tetragonal AuCu2In2NiTi2 (space group P-4m2), on the lattice of Zr2AuNiCu2In2 by AM05 -> density of states within about 0.2 eV of the Fermi energy 0.374 states/eV per atom
hexagonal AsC2SeSn4 (space group P-6m2) by r²SCAN -> mean atomic volume 18.8 Å^3/atom
AgCuIn2Se4 (space group I-42m) by GGA-PBEsol -> ΔEf -0.39 eV per atom
orthorhombic PbSe2Sn3Te2 (space group Fmm2) by r²SCAN -> length of lattice vector a 8.768 Å, length of lattice vector b 12.48 Å, lattice constant c 9.176 Å, calculated density 6.459 g cm⁻³, average nearest-neighbor distance ⟨dNN⟩ 2.960 Å
orthorhombic AlMnO8Sb2 (space group Cmmm) by GGA-PBEsol -> total magnetic moment per atom 0.33 μB/atom
rhombohedral BaBi2Ga2O7 (space group R32) by HSE -> mean atomic volume 18.7 Å^3/atom
cubic Ir3Pt4RhZn4Zr4 (space group P-43m) by r²SCAN -> mean atomic volume 16.1 Å^3/atom
chalcopyrite As2CdSi (space group I-42d), -2.25% biaxial strain in the (100) plane by TASK -> hole effective mass (harmonic mean over directions) 0.218 m0
tetragonal Au9Hf2Mn (space group P4/mmm), on the lattice of Nb2MnAu9 by optPBE-vdW -> density of states within about 0.4 eV of the Fermi energy 0.852 states/eV per atom, electron spin polarization in an energy window around EF -17.51 %, maximum local spin moment 4.088 μB
orthorhombic Sc4SeTe3 (space group Cmmm) by r²SCAN -> length of lattice vector a 8.207 Å, length of lattice vector b 11.61 Å, lattice constant c 4.086 Å, calculated density 5.473 g cm⁻³, average nearest-neighbor distance ⟨dNN⟩ 2.792 Å, minimum distance from Sc to its nearest neighbors 2.667 Å
monoclinic Br4PbTl2 (space group C2/m) by r²SCAN -> mean atomic volume 36.4 Å^3/atom
monoclinic Co2MnNi2Pt5 (space group P2/m) by HSE (remark: doubtful: the cell isn't fully relaxed) -> mean atomic volume 14.2 Å^3/atom
orthorhombic Cl5Na4Tl (space group Immm) by HSE -> Debye temperature (elastic) 217.9 K
tetragonal Br5ClRb2Zr (space group I4mm) by r²SCAN0 -> calculated lowest direct bandgap 4.965 eV, median optical excitation energy 10.42 eV
rhombohedral Ba6Ni5O15 (space group R32), +2% biaxial strain in the (10-10) plane, other dimensions held by HSE -> total magnetic moment per atom 0.08 μB/atom
orthorhombic La2MgSn2Zn (space group Immm) by optB86b-vdW (remark: doubtful: it includes the strain energy of another functional's geometry) -> ΔEf -0.60 eV per atom
CuZnGaSe3 (space group Cm), Cm order with 57% unlike pairs by GGA-PBEsol -> energy difference ΔE with respect to the Cm arrangement having 71% dissimilar-atom pairs 25.95 meV/atom
monoclinic Al2Ba3GeSi (space group C2/c) by PET-OMat-S (machine-learned potential) -> modulus of rigidity (Hill average) 18.77 GPa, VRH Young's modulus 47.31 GPa, highest Γ-point phonon frequency of the simulation cell 355.4 cm-1, ΔE relative to the Imm2 configuration 0.018 meV/atom, VRH Poisson's ratio 0.260, longitudinal wave speed cL in a polycrystal 3.719 km s⁻¹
Heusler Co2FeGe by SOGGA -> mean atomic volume 11.2 Å^3/atom
monoclinic CrPd2Zn6 (space group C2/m) by r²SCAN -> density of states within about 0.2 eV of the Fermi energy 0.324 states/eV per atom, electron spin polarization in an energy window around EF 13.15 %, maximum local spin moment 3.721 μB
VPd3 (space group P63/mmc) by LDA -> density of states within about 0.2 eV of the Fermi energy 1.073 states/eV per atom, maximum local spin moment 0.003 μB, electron spin polarization in an energy window around EF 25.10 %
rhombohedral Ba3O9Sc4 (space group R-3) by GGA-PBEsol (remark: doubtful) -> hole effective mass (harmonic mean over directions) 1.464 m0
BaPdF5 (space group Immm), -0.5% biaxial strain in the (001) plane by GGA-PBEsol -> mean atomic volume 18.6 Å^3/atom
Mg2N (space group R-3m) by r²SCAN+D3(BJ) -> lowest zone-centre optic mode frequency (negative when imaginary) 288.2 cm-1
rhombohedral AlB4N3P2 (space group R3m) by evGW@r²SCAN -> calculated lowest direct bandgap 2.789 eV, median optical excitation energy 9.197 eV
Ni7Cu2 (space group C2/m) by WC -> total magnetic moment per atom 0.40 μB/atom
monoclinic H8N2Pb4S2 (space group C2/c), on the lattice of Sn4H8N2S2 by r²SCAN+rVV10 -> calculated band gap 1.86 eV
2H-Se2W (space group P63/mmc) by HSE06+BSE -> median optical excitation energy 3.907 eV
cubic Lu2NiS4 (space group Fd-3m) by PET-OMat-S (machine-learned potential) (remark: not the ground state) -> longitudinal wave speed cL in a polycrystal 3.816 km s⁻¹, transverse sound velocity vt of the polycrystalline aggregate 1.641 km s⁻¹, Debye temperature (elastic) 196.8 K
monoclinic Au4Hf2SSe5 (space group Pm) by GGA-PBEsol (remark: doubtful) -> extinction coefficient κ (λ = 589 nm) 1.886
orthorhombic Nb3Ni4Ru5 (space group Pmmm) by GGA-PBEsol -> mean atomic volume 13.2 Å^3/atom
Al6Pb5 (space group R-3c) by GGA-PBEsol -> C44 16.15 GPa, VRH Poisson's ratio 0.320, longitudinal wave speed cL in a polycrystal 3.130 km s⁻¹, transverse sound velocity vt of the polycrystalline aggregate 1.610 km s⁻¹, Debye temperature (elastic) 180.3 K